| compound | system | functional | remark | thermochemical threshold energy at 0 K [eV] |
|---|---|---|---|---|
| gas-phase dissociative electron attachment e⁻ + n-C4H10 → nBu + H⁻ | parent molecule: butane | B2GP-PLYP-D3(BJ)//ωB97X-D3(BJ) | not checked against measurements | 3.69 |
| gas-phase ion-pair formation e⁻ + SiF2(SMe) → SiF2⁺ + SMe⁻ + e⁻ | - | ωB97M-V//ωB97X-D3(BJ) | not checked against measurements | 10.45 |
| the gas-phase dissociative electron attachment e⁻ + GeCl3(OSiH3) → GeCl2(OSiH3) + Cl⁻ | - | B2GP-PLYP-D3(BJ)//ωB97X-D3(BJ) | not checked against measurements | 0.36 |
| gas-phase dissociative ionization e⁻ + SiMe3(NHSiMe3) → SiMe3 + NHSiMe3⁺ (rearranged) + 2 e⁻ | - | PBE0-D3(BJ)//ωB97X-D3(BJ) | not checked against measurements | 10.38 |
| the gas-phase dissociative ionization e⁻ + MoO2(NEtMe) → MoO(NEtMe) + O⁺ + 2 e⁻ | - | r2SCAN-D4//ωB97X-D3(BJ) | not checked against measurements | 20.48 |
| dissociative (e,2e) reaction of gas-phase C2H5Br leading to neutral CH3CHBr and the H⁺ ion | parent molecule: bromoethane | r2SCAN-D4//ωB97X-D3(BJ) | - | 17.53 |
| the gas-phase dissociative electron attachment e⁻ + Ga(OEt)3 → Ga(OEt)2⁻ + OEt | - | PBE0-D3(BJ)//ωB97X-D3(BJ) | not checked against measurements; a structure keeps a stray imaginary mode | 1.34 |
| gas-phase dissociative ionization e⁻ + PhNMe2 → Ph + NMe2⁺ + 2 e⁻ | parent molecule: N,N-dimethylaniline | r2SCAN-D4//ωB97X-D3(BJ) | a ground state's spin is unsure; the ion is taken intact, though it has a lower isomer | 12.26 |
| dissociative (e,2e) reaction of gas-phase IrO2I leading to neutral IrOI and the O⁺ ion | - | CCSD(T)//ωB97X-D3(BJ) | not checked against measurements; some of this molecule's thresholds have a large triples correction; includes a large, rough spin-orbit shift; a ground state's spin is unsure | 18.81 |
| dissociative attachment process e + SiHCl3 → H⁻ + SiCl3 in the gas phase | - | ωB97M-V//ωB97X-D3(BJ) | not checked against measurements | 3.16 |
| dissociative (e,2e) reaction of gas-phase HfI4 leading to neutral HfI3 and the I⁺ ion | - | r2SCAN-D4//ωB97X-D3(BJ) | not checked against measurements; includes a large, rough spin-orbit shift | 14.08 |
| gas-phase DI channel e⁻ + WO(OH)2 → 2e⁻ + W(OH)2⁺ + O | - | PBE0-D3(BJ)//ωB97X-D3(BJ) | not checked against measurements | 14.32 |
| gas-phase dissociative electron attachment e⁻ + CrO2H(OiPr) → Cr(O)H(OiPr) + O⁻ | - | PBE0-D3(BJ)//ωB97X-D3(BJ) | not checked against measurements; the double hybrid and the other functionals disagree | 3.00 |
| gas-phase dissociative ionization e⁻ + BMe2(NH2) → BMe2⁺ + NH2 + 2 e⁻ | - | ωB97M-V//ωB97X-D3(BJ) | not checked against measurements | 11.74 |
| gas-phase dissociative electron attachment e⁻ + RhMe(CO) → RhMe⁻ + CO | - | r2SCAN-D4//ωB97X-D3(BJ) | not checked against measurements | 1.53 |
| gas-phase electron-impact ion-pair formation N2H2 + e⁻ → NH⁺ + NH⁻ + e⁻ | parent molecule: diazene | CCSD(T)//ωB97X-D3(BJ) | not checked against measurements; a ground state's spin is unsure; spin-contaminated | 18.35 |